DFT results

HSE06 hybrid DFT run on monoclinic TaIrO4(100) slab in C2/m, No. 12, d_slab = 11.9 Å finished: calculated smallest direct gap = 2.654 eV
HSE06 hybrid DFT run on orthorhombic Lu2Te3(100) slab in Fddd, No. 70, d_slab = 8.4 Å finished: calculated smallest direct gap = 1.671 eV
vdW-DF3-opt1 run on tetragonal MgSeO4(100) slab in I-4, No. 82, d_slab = 8.1 Å finished: calculated smallest direct gap = 3.900 eV
vdW-DF3-opt1 run on CsAuF6 in R-3m, (11-20) surface, 16.1 Å film finished: calculated smallest direct gap = 2.513 eV
HSE06 hybrid DFT run on orthorhombic NaAlF4(110) slab in Cmcm, No. 63, d_slab = 10.6 Å finished: calculated smallest direct gap = 8.372 eV
DFT-LDA run on trigonal Hf3S4Se2 in P31m, No. 157 finished: calculated smallest direct gap = 1.450 eV
EV93 run on MgCN2, film with its surfaces parallel to the (11-20) planes, approximately 8 Å thick finished: calculated smallest direct gap = 3.196 eV
HSE06+D3(BJ) run on monoclinic Sb4S2SeTe3 in Cm, No. 8 finished: calculated smallest direct gap = 0.764 eV, hole mass (harmonic mean over directions) = 0.612 m_e
HSE03 run on trigonal RbLi2AcBi2(11-20) slab in P-3m1, No. 164, d_slab = 7.3 Å finished: calculated smallest direct gap = 0.840 eV
sX-LDA run on Hf3Zr2S4Se6 in Cm, sheet, 2 layers finished: calculated smallest direct gap = 1.006 eV
GW (G0W0 from PBEsol) run on tetragonal Cs2TeCl4Br2 in I4/mmm, No. 139 finished: calculated smallest direct gap = 4.234 eV
DFT-LDA run on orthorhombic Cd3STe2 in Imm2, No. 44 finished: calculated smallest direct gap = 0.270 eV
HSEsol run on CuBiS2 in Fdd2, (100) surface, 7.6 Å film finished: calculated smallest direct gap = 1.932 eV [measured: bulk CuBiS2 (Pnma): band gap = 1.65 eV]
HISS run on monoclinic HgZnS2(010) slab in Cm, No. 8, d_slab = 3.9 Å finished: calculated smallest direct gap = 3.179 eV
r2SCAN+D3(BJ)-ATM run on monoclinic Sr2ZnNBi(010) slab in P21/m, No. 11, d_slab = 4.2 Å finished: calculated smallest direct gap = 0.577 eV
HSE06 hybrid DFT run on monoclinic Sr4BiBr5 in C2/m, No. 12 finished: calculated smallest direct gap = 1.925 eV